Simulation summary

- Ti2Co3Al2 [R3m], (11-20) surface, 6.9 Å film: r2SCAN (remark: doubtful: two programs disagree under PBEsol) spin polarisation of the electronic states near the Fermi level -9.06 %
- Ga4AlAs5 [I-4], Pb substituting for Al, 1 in 4: optB88-vdW (remark: doubtful: it includes the strain energy of another functional's geometry) substitutional energy 2.00 eV
- tetragonal YSc₄N₅ [I4/m, #87], (100) surface, film 14.4 angstroms in thickness: LDA electron affinity (EA) 3.64 eV
- Na2Tl3Br5 [C2/m], (110) surface, 8.4 Å film: HSE06 surface energy γ 0.19 J/m²
- monoclinic MgAu₂O₄ [C2/c, #15], neutral vacant Au site, cell size N_atoms = 28: HLE17 computed maximum gap around the Fermi energy 0.374 eV, computed ε(lowest unoccupied) − ε(highest occupied) 0.374 eV
- Pd₆NiAl₂, (001)-oriented slab, ~12 Å thick ({110} of the parent tetragonal lattice), outermost Al replaced by Mg: PBEsol computed bandgap energy 0.00 eV
- tetragonal PtAu₄Cu₅ [P4/mmm, #123]: PET-MAD-S 1.6 (machine-learned potential) E_f -0.07 eV atom⁻¹
- monoclinic CaMgF₄ [C2/c, #15], neutral interstitial Cu, cell size N_atoms = 24: r2SCAN computed maximum gap around the Fermi energy 1.357 eV, computed ε(lowest unoccupied) − ε(highest occupied) 0.631 eV
- tetragonal CuAl₇ [P4/mmm, #123], neutral antisite Cu on the Al sublattice (site 4 of 4), cell size N_atoms = 32: r2SCAN electronic density of states near the Fermi level (within about 0.4 eV) 0.342 states/eV per atom
- MgWN2 [P63/mmc]: r2SCAN volume per atom 9.7 Å³ per atom
- Ba4BiSe2 [I41/amd], La substituting for Ba, 1 in 16: PBEsol substitutional energy 0.66 eV
- tetragonal Ta₄Ru [I4/m, #87]: PET-MAD-S 1.6 (machine-learned potential) E_f -0.19 eV atom⁻¹
- cubic Sr₂NF [Fd3̄m, #227]: SevenNet-l3i5 (machine-learned potential) lowest q = 0 optical phonon frequency ν_opt (minus sign if imaginary) 84.72 1/cm
- BaCaPt2Ga2 [P-3m1], (11-20) surface, 6.6 Å film: PBEsol surface energy γ 0.95 J/m²
- Zr3Ti3GeSi2 [P-62m]: PBEsol volume per atom 17.3 Å³ per atom
- monoclinic ordered K₀.₄Li₀.₆I [C2/m, #12], Zn on the Li site (4-fold site), substituted fraction x = 1/9: PBEsol substitutional energy 3.05 eV
- tetragonal CaIn₆Ga [P4/mmm, #123], neutral vacant Ga site, 32-atom cell, chemical potentials of the pure elements: r2SCAN defect formation energy 0.03 eV
- rhombohedral Li₂PbGeCl₆ [R3, #146]: HSE06 lattice constant a 6.918 Å, c-axis lattice parameter 18.59 Å
- monoclinic TeO₃ [C2/m, #12], 2D form, 1 ML: r2SCAN+D3(BJ) electron affinity (EA) 6.24 eV
- trigonal HgZn₂SSe₂ [P3m1, #156]: LDA computed ε(lowest unoccupied) − ε(highest occupied) 0.000 eV
- tetragonal RhNi₃Al₄ [P4/mmm, #123], (110) surface, film 10.2 angstroms in thickness: PET-OMat-S (machine-learned potential) surface energy γ 1.58 J/m²
- tetragonal LaHfRh₂ [P4/mmm, #123], (110) surface, film 4.6 angstroms in thickness: TM (remark: doubtful: it includes the strain energy of another functional's geometry) surface energy γ 1.39 J/m²
- tetragonal YCoSi [P4/nmm, #129], neutral vacant Y site, 24-atom cell, chemical potentials of the pure elements: PBEsol defect formation energy 3.33 eV
- hexagonal LaNiGa [P6₃/mmc, #194], (112̄0) surface, film 8.5 angstroms in thickness: PBEsol electronic density of states near the Fermi level (within about 0.2 eV) 0.752 states/eV per atom
- hexagonal VNiP [P6̄2m, #189], Fe on the Ni site, substituted fraction x = 1/9: PBEsol (remark: doubtful: the average over energy may be far from the value at the Fermi level itself, and can even change the other way) electronic density of states near the Fermi level (within about 0.4 eV) 0.936 states/eV per atom
- monoclinic Pd₈SnSb₂ [C2/m, #12], (110) surface, film 7.8 angstroms in thickness: r2SCAN WF 4.54 eV
- triclinic Al₂SnSi₃O₁₁ [P1, #1]: SevenNet-l3i5+D3(BJ) (machine-learned potential) (remark: doubtful: the cell and its end members may not have kept one structure) formation energy referenced to the P1̄ phases of Al₂Si₄O₁₁ and Al₂Sn₄O₁₁ 49.43 meV atom⁻¹
- orthorhombic Ti₂TaSi₆ [C222, #21], (001) surface, film 13.1 angstroms in thickness: r2SCAN surface energy γ 2.08 J/m²
- RbCdGeAs2 [P-1], (110) surface, 12.5 Å film: LDA (remark: doubtful: it includes the strain energy of another functional's geometry) surface energy γ 0.37 J/m²
- Mn₂Ga₂Si, (0001)-oriented slab, about 10 Å thick, orientation given in the ordered crystal's axes, with aluminum in place of the outermost gallium: SOGGA WF 4.03 eV
- In6Sn [R-3]: r2SCAN (remark: doubtful: it includes the strain energy of another functional's geometry) E_f 0.05 eV atom⁻¹
- orthorhombic CsCaBr₃ [Cmcm, #63], (100) surface, film 4.3 angstroms in thickness: HSE12s IP 7.79 eV